Simulation summary

We ran revTPSS on Sb2Ga3As5 (Imm2) (remark: doubtful: it includes the strain energy of another functional's geometry) and found that its enthalpy of formation is -0.10 eV atom⁻¹. We ran r2SCAN on Ga3In2P2Sb3 (R3m) and found that its enthalpy of formation is -0.24 eV atom⁻¹. We ran LDA on AlV2 (I4/mmm) (remark: doubtful: it includes the strain energy of another functional's geometry) and found that its enthalpy of formation is -0.17 eV atom⁻¹. We ran PBEsol on Co3Fe3Mn2Hf4 (R-3m) and found that its enthalpy of formation is -0.36 eV atom⁻¹. We ran r²SCAN+D4 on Ga3In2P5 (Imm2) and found that its enthalpy of formation is -0.44 eV atom⁻¹. When TiWCa2O6 (C2/m) is calculated with LDA, the enthalpy of formation is -3.19 eV atom⁻¹. We ran HSE06 on TlCdF3 (Pm-3m) (remark: doubtful: two programs disagree under PBEsol) and found that its enthalpy of formation is -2.11 eV atom⁻¹. When FeCoNi2 (Pmmm) is calculated with PBEsol, the enthalpy of formation is -0.03 eV atom⁻¹. We ran PBEsol on Nb2Ni2Si3Ge (P4mm) and found that its enthalpy of formation is -0.28 eV atom⁻¹. We ran SOGGA on RuZr6Se (P-1) (remark: doubtful: it includes the strain energy of another functional's geometry) and found that its enthalpy of formation is -0.29 eV atom⁻¹. When Na4In4As3P (P1) is calculated with r2SCAN, the enthalpy of formation is -0.48 eV atom⁻¹. We ran r2SCAN on Mo3Ti (Immm) and found that its enthalpy of formation is -0.12 eV atom⁻¹. When In3Ir3NbTa2 (Amm2) is calculated with r2SCAN, the enthalpy of formation is -0.33 eV atom⁻¹. When PdCoFe10 (P-1) is calculated with PET-OMat-S (machine-learned potential), the enthalpy of formation is 0.01 eV atom⁻¹. When Pt4NiAg (P4/mmm) (spins ferromagnetic) is calculated with LAK (remark: doubtful: it includes the strain energy of another functional's geometry), the enthalpy of formation is -0.08 eV atom⁻¹. We ran r2SCAN on Al5Ga3P7As (R3m) and found that its enthalpy of formation is -0.64 eV atom⁻¹. When Al2Pb2O5 (Immm) is calculated with SevenNet-l3i5 (machine-learned potential), the enthalpy of formation is -1.82 eV atom⁻¹. When TiSc2Sr3O9 (P-3m1) is calculated with LDA (remark: doubtful: it includes the strain energy of another functional's geometry), the enthalpy of formation is -3.31 eV atom⁻¹. We ran SevenNet-l3i5 (machine-learned potential) on PtRu5CoNb5 (Imm2) and found that its enthalpy of formation is -0.25 eV atom⁻¹. When C7H7NO2Te4 (P2_1/c) is calculated with rVV10, the enthalpy of formation is 0.00 eV atom⁻¹. When AlAg8 (C2/m) is calculated with BLYP (remark: doubtful: it includes the strain energy of another functional's geometry), the enthalpy of formation is 0.05 eV atom⁻¹. When Ti6Sc2AsP3 (Amm2) is calculated with PET-OMAD-S (machine-learned potential), the enthalpy of formation is -1.11 eV atom⁻¹. We ran r2SCAN on Au3Mg4Ge (R-3m) and found that its enthalpy of formation is -0.48 eV atom⁻¹. When Cu2GeSeTe2 (Cmc2_1) is calculated with r2SCAN, the enthalpy of formation is -0.15 eV atom⁻¹. When Sc4ZrN5 (I4/m) is calculated with PET-OMAD-S (machine-learned potential), the enthalpy of formation is -2.11 eV atom⁻¹. We ran MS2 on HfCa2GeO6 (I4/m) and found that its enthalpy of formation is -3.00 eV atom⁻¹. When Zn6AgZr (P4/mmm) is calculated with HSE06 (remark: doubtful: it includes the strain energy of another functional's geometry), the enthalpy of formation is -0.15 eV atom⁻¹. We ran r2SCAN on ScY3La2Se9 (P3m1) and found that its enthalpy of formation is -2.05 eV atom⁻¹. We ran optPBE-vdW on verbeekite (palladium diselenide) and found that its enthalpy of formation is -0.27 eV atom⁻¹. We ran r2SCAN on CaTeF6 (C2/m) and found that its enthalpy of formation is -2.91 eV atom⁻¹. We ran PBEsol on MgIn2SnAs4 (P1) and found that its enthalpy of formation is -0.23 eV atom⁻¹. We ran rev-vdW-DF2 on Cs2RbCoO6 (Fm-3m) and found that its enthalpy of formation is -0.94 eV atom⁻¹.